Formula  System  Method  Remark  Conduction-band-edge spin splitting ΔE_c (minority − majority) [eV]
F-43m SiGe containing 7.3×10²⁰ cm⁻³ of Mg_Si defects (3.12% of Si sites)  ordered alloy, periodic dopants in charge state q = 0, undoped lattice parameters from r2SCAN, w/o SOC  HSE06 on r2SCAN geometries  not checked against measurements; unreliable, as the coarse k-mesh may polarize the carriers falsely; its carriers are neither clearly free nor bound  0.014